Computed values

beta-gallium oxide (space group C2/m), sulfur-sulfur pair (SO–SO), charge +1, spin 1/2, on the O site with 3 Ga at a mean 1.91 Å and the O site with 3 Ga at a mean 1.91 Å, about Ci symmetry, nucleus: Ga with 4 O at 1.83 to 1.86 Å, 4.77 Å from the atom with the most spin, mean of 2 alike | HSE06 (remark: this charge is never the stable one; the sign means little, as η is near 1) | nuclear quadrupole coupling constant (NQCC) of gallium-69 -14.5 MHz | asymmetry of the EFG tensor 0.98
decomposition of Si<sub>2</sub>H<sub>6</sub>* to SiH<sub>3</sub>SiH<sub>2</sub>* + H* over silicon-terminated TaSi<sub>2</sub>(10-12) with preadsorbed chlorine (9.2 atoms/nm²), 1.53 nm² surface supercell | rev-vdW-DF2 (remark: this method missed its lab check on clean surfaces' barriers; the surface itself rearranges; the layer rearranges into a higher form than its reference, and a lower one may exist; the layer has a lower arrangement that the search missed; counts from the reactant's rearranged layer; the top may be too high, as its layer is in a higher form than the reactant's; may include a further rebuilding of the surface; the layer is metastable; no saddle was found on the path) | proposed-path E<sub>max</sub> relative to infinitely separated product adsorbates 0.80 eV
ZnF<sub>2</sub>(110) with a single ZnF<sub>2</sub> unit added, reaction ZnBr* + F* + HBr(g) → ZnBr2* + HF(g) at the added Zn atom (originally bonded to 5 F), surface unit cell of 1.65 nm² | HSE06-D3(BJ)//r2SCAN+rVV10 (remark: not checked against measurements) | ΔE<sub>rxn</sub> for the ligand-uptake step -0.60 eV
diamond (Fd-3m) with Sn on 1.56% of the C sites (2.8×10²¹ cm⁻³), periodic array of neutral dopants, at the undoped r2SCAN lattice, no spin-orbit coupling | HSE06 on r2SCAN geometries (remark: not checked against measurements) | root-mean-square matrix element for electron scattering by dopants, multiplied by the cell volume, at wavevector transfer 0.88 Å⁻¹ and 0.00 eV from the band edge 25 eV Å³
c-indium oxide, aluminum-gallium pair (AlIn–GaIn), charge +1, spin 1/2, on the In site with 6 O at a mean 2.18 Å and the In site with 6 O at a mean 2.19 Å, about C1 symmetry, nucleus: In with 6 O at 2.12 to 2.35 Å, 2.35 Å from the atom with the most spin | HSE06 (remark: the isotropic part lacks core polarization) | A<sub>iso</sub>(¹¹⁵In) -36.3 MHz | anisotropic ¹¹⁵In hyperfine interaction constant b (A∥ = a + 2b) -2.08 MHz
a free-standing (101) film of 8 cation layers cut from polar orthorhombic (Pca21) Hf0.5Zr0.5O2, polar axis c, Hf and Zr in alternate planes, 1×2 cell, with 1 × (F⁻ added on the positive face and O replaced by F on the negative face) per 74 Å² cell | one-shot HSE06 on r2SCAN+rVV10 orbitals and geometries (remark: not checked against measurements; includes the effect of the field from its faces' net charge; the bare film is only metastable) | energy change ΔE on adding charges to the faces of the bare film by uptake of HF and loss of H<sub>2</sub>O (per pair, negative when favoured) -4.563 eV
Al_Cd-doped wurtzite CdSe (P63mc, 2.78% of Cd sites, 4.9×10²⁰ cm⁻³), regular array of uncharged dopant atoms, r2SCAN+rVV10-optimized cell of the undoped host, spin-orbit effects omitted | HSE06 on r2SCAN geometries (remark: not checked against measurements) | root-mean-square matrix element for electron scattering by dopants, multiplied by the cell volume, at wavevector transfer 0.45 Å⁻¹ and 0.98 eV from the band edge 78 eV Å³
the reaction Ni(tmeda)Cl2* → Ni(tmeda)Cl* + Cl* on Ni/Si-terminated NiSi(111) precovered with 2.6 Si per nm², 1.54 nm² cell, tmeda: tetramethylethylenediamine | RPBE//rev-vdW-DF2 (remark: the surface itself rearranges; may be bound too weakly, as this method favours another spin; further bonds break past the saddle) | transition-state energy relative to the gas-phase reactant 0.17 eV
amorphous In-Ga-Zn oxide (In:Ga:Zn = 4:2:3), O atom (neighbours Ga at 1.94 Å (which has 3 O), Zn at 2.03 Å (4 O), In at 2.19 Å (5 O), In at 2.25 Å (6 O); 3.37 Å from the defect) at an O vacancy holding one H (charge -1; as H on metal; the missing O was bonded to 1 In, 1 Ga and 2 Zn; nearest metals Zn at 1.6 Å, Ga at 1.7 Å, Zn at 2.0 Å, In at 2.6 Å and Zn at 3.2 Å) | r2SCAN ΔSCF (remark: not checked against measurements; a learned potential made the glass; it may ionize in a larger cell; metals trap two of the electrons, and in HSE06 such forms are almost never as stable as charge +1; without the cell's charged background, about 0.2 eV higher per unit of positive charge) | O 1s core-level binding energy shift relative to the O average in the defect-free film 0.12 eV
Al(C2H5)2(acac) adsorbed on Al/Cu-terminated θ-CuAl2(101), acac: acetylacetonate | optB88-vdW//rev-vdW-DF2 (remark: the same calculation in rev-vdW-DF2 missed its lab check on binding energies) | G<sub>ads</sub> (harmonic), 10 Pa, 200 °C 0.20 eV | G<sub>ads</sub> (harmonic), 10 Pa, 300 °C 0.53 eV | G<sub>ads</sub> (harmonic), 10 Pa, 400 °C 0.86 eV
4H-silicon carbide, complex formed by vanadium at the silicon position and the fluorine interstitial, 4H polytype, charge +1, spin 1/2, on the quasi-cubic site of Si, about C1 symmetry, nucleus: Si with 4 C at 1.87 to 1.89 Å, 3.22 Å from the atom with the most spin | HSE06 | N↑ − N↓ in the atom's Voronoi cell 0.002 electrons | N<sub>s</sub>↑ − N<sub>s</sub>↓ in the atom's PAW sphere 0.001 electrons | p-orbital spin population in the atom's PAW sphere 0.001 electrons
exchange reaction SiF<sub>3</sub>CH<sub>3</sub>(g) + Al(CH<sub>3</sub>)<sub>3</sub>(g) → SiF<sub>2</sub>(CH<sub>3</sub>)<sub>2</sub>(g) + Al(CH<sub>3</sub>)<sub>2</sub>F(g) | transition-state theory with Eckart tunneling on ωB97M-V//ωB97X-D3(BJ) (remark: not checked against measurements) | log10 rate constant (cm3 molecule-1 s-1, 100 °C, high-P limit) -22.4 | log10 rate constant (cm3 molecule-1 s-1, 200 °C, high-P limit) -20.9 | log10 rate constant (cm3 molecule-1 s-1, 300 °C, high-P limit) -19.8 | log10 rate constant (cm3 molecule-1 s-1, 400 °C, high-P limit) -19.1